Computed values

| Crystal | Case | Method | Remark | Result |
|---|---|---|---|---|
| CH3N(a) → CH2N(a) + H(a) on the Si-terminated (110) face of Mo3Si | - | rev-vdW-DF2 | - | C-H distance in the transition state (breaking bond) 1.64 Å; magnitude of the transition state's imaginary frequency (rigid slab) 851 cm-1; net Bader charge on the adsorbate in the transition state -1.29 e; zero-point correction to the forward barrier -0.14 eV |
| polar orthorhombic (Pca21) HfO2 with Ti on 6.25% of the cation sites | single-domain (001) epitaxial film at +2% in-plane biaxial strain, single Hf30Ti2O64 SQS, 1 ∥ long axis, 3 ∥ polarization defined relative to the fluorite phase | LDA | not checked against measurements | elastic constant C44 87 GPa; elastic constant C55 71 GPa; elastic constant C66 116 GPa |
| intact Hf–O bond near the amorphous HfO2/amorphous SiO2 interface | 2.1 Å into the amorphous HfO2 from interface 1, total charge 0, reaction: among the atoms of Hf-O + NH3, a step that breaks Hf-O, Hf-O, Hf-O, Hf-O, Hf-O, Hf-O, Hf-O and N-H and forms Hf-O, Hf-N, Hf-O and O-H | HISS | one path at one site in one model; an end point may not be fully relaxed; not checked against measurements | reaction energy (final less initial state) 2.58 eV |
| an isolated pair of neutral Cs and Os atoms | lowest electronic state found, classical scattering by the repulsive part of the potential, by centre-of-mass energy | scalar-relativistic ωB97M-V | not checked against measurements | momentum-transfer cross section (at 100 eV) 5.76 Å²; momentum-transfer cross section (at 300 eV) 3.82 Å²; momentum-transfer cross section (at 1000 eV) 2.22 Å²; momentum-transfer cross section (at 3000 eV) 1.25 Å² |